According to r²SCAN shifted to the HSE06 gap, NaLi₂PS₄ (I4̄2m, #121) has a lowest photon energy with direct absorption coefficient α_dir ≥ 1 μm⁻¹ of 4.39 eV, a computed offset of the absorption onset above the band gap of 0.81 eV, a lowest photon energy with direct absorption coefficient α_dir ≥ 10 μm⁻¹ of 5.26 eV, an absorption coefficient at 589 nm from direct transitions of 0.00 per μm and a photovoltaic efficiency limit of a 0.5 μm film from direct optical transitions of 0.0 %. At the r²SCAN shifted to the HSE06 gap level, lutetium vanadate (Cmcm, #63) shows a lowest photon energy with direct absorption coefficient α_dir ≥ 1 μm⁻¹ of 4.89 eV, a computed offset of the absorption onset above the band gap of 0.03 eV, a lowest photon energy with direct absorption coefficient α_dir ≥ 10 μm⁻¹ of 5.34 eV, an absorption coefficient at 589 nm from direct transitions of 0.00 per μm and a photovoltaic efficiency limit of a 0.5 μm film from direct optical transitions of 0.0 %. At the r²SCAN shifted to the HSE06 gap level, the gadolinium holmium silver oxide GdHoAg₂O₄ (P3̄m1, #164) (remark: 4f levels left out) shows a lowest photon energy with direct absorption coefficient α_dir ≥ 1 μm⁻¹ of 4.51 eV, a computed offset of the absorption onset above the band gap of 0.72 eV, a lowest photon energy with direct absorption coefficient α_dir ≥ 10 μm⁻¹ of 4.57 eV, an absorption coefficient at 589 nm from direct transitions of 0.00 per μm and a photovoltaic efficiency limit of a 0.5 μm film from direct optical transitions of 0.0 %. According to r²SCAN+rVV10 shifted to the HSE06 gap, strontium nitride iodide (R3̄m, #166) has a lowest photon energy with direct absorption coefficient α_dir ≥ 1 μm⁻¹ of 2.89 eV, a computed offset of the absorption onset above the band gap of 0.05 eV, a lowest photon energy with direct absorption coefficient α_dir ≥ 10 μm⁻¹ of 3.58 eV, an absorption coefficient at 589 nm from direct transitions of 0.00 per μm and a photovoltaic efficiency limit of a 0.5 μm film from direct optical transitions of 5.8 %. At the r²SCAN shifted to the HSE06 gap level, CaZnOSe (P63mc) shows a lowest photon energy with direct absorption coefficient α_dir ≥ 1 μm⁻¹ of 3.28 eV, a computed offset of the absorption onset above the band gap of 0.04 eV, a lowest photon energy with direct absorption coefficient α_dir ≥ 10 μm⁻¹ of 4.24 eV, an absorption coefficient at 589 nm from direct transitions of 0.00 per μm and a photovoltaic efficiency limit of a 0.5 μm film from direct optical transitions of 2.3 %. At the r²SCAN+rVV10 shifted to the HSE06 gap level, the thallium strontium indium chloride TlSrInCl₆ (P3̄1c, #163) shows a lowest photon energy with direct absorption coefficient α_dir ≥ 1 μm⁻¹ of 4.37 eV, a computed offset of the absorption onset above the band gap of 0.13 eV, a lowest photon energy with direct absorption coefficient α_dir ≥ 10 μm⁻¹ of 4.50 eV, an absorption coefficient at 589 nm from direct transitions of 0.00 per μm and a photovoltaic efficiency limit of a 0.5 μm film from direct optical transitions of 0.0 %. According to r²SCAN+rVV10 shifted to the HSE06 gap, C₁₈H₁₀FeN₆Ni (Pnnm, #58) has a lowest photon energy with direct absorption coefficient α_dir ≥ 1 μm⁻¹ of 3.38 eV, a computed offset of the absorption onset above the band gap of 0.09 eV, a lowest photon energy with direct absorption coefficient α_dir ≥ 10 μm⁻¹ of 3.66 eV, an absorption coefficient at 589 nm from direct transitions of 0.00 per μm and a photovoltaic efficiency limit of a 0.5 μm film from direct optical transitions of 1.7 %. At the r²SCAN+U+rVV10 shifted to the HSE06 gap level, MnH2Cl2 (C2/m) shows a lowest photon energy with direct absorption coefficient α_dir ≥ 1 μm⁻¹ of 6.48 eV, a computed offset of the absorption onset above the band gap of 1.85 eV, a lowest photon energy with direct absorption coefficient α_dir ≥ 10 μm⁻¹ of 6.62 eV, an absorption coefficient at 589 nm from direct transitions of 0.00 per μm and a photovoltaic efficiency limit of a 0.5 μm film from direct optical transitions of 0.0 %.